Simulation summary

Cr on Hf's site in monoclinic HfO2 (space group P21/c) (charge 0, spin 1, about C1 symmetry, nucleus: Hf with 7 O at 2.03 to 2.24 Å, 3.09 Å from the atom with the most spin) was studied in HSE06 (remark: hardly checked against measurements for such a metal; the isotropic part lacks core polarization), where its smallest-magnitude principal value of the ¹⁷⁷Hf hyperfine tensor equals 13.3 MHz, its hafnium-177 hyperfine interaction tensor eigenvalue with the middle absolute value equals 13.9 MHz and its principal component of A(¹⁷⁷Hf) with the largest absolute value equals 15.7 MHz.